Simulation summary

[r2SCAN] interstitial H near the interface of HfO2 on Ga-terminated GaAs(001), 4.4 Å into the amorphous HfO2 from interface 2, the lower cation-terminated (001) face of GaAs against HfO2, bonded to 1 O at charge +1, bonded to 2 Hf at charge -1 (remark: one site in one model; shallow levels aren't counted; includes a wider rearrangement of the stack): stable charge from the valence band maximum to the conduction band minimum of GaAs = 1 e
[r2SCAN] As vacancy with added F near the Al2O3/As-terminated GaAs(001) interface, 0.7 Å into the GaAs from its upper (001) interface with Al2O3, arsenic-terminated (interface 1) (remark: one site in one model; shallow levels aren't counted; its depth differs with its charge): stable charge from the valence band maximum to the conduction band minimum of GaAs = 0.00 e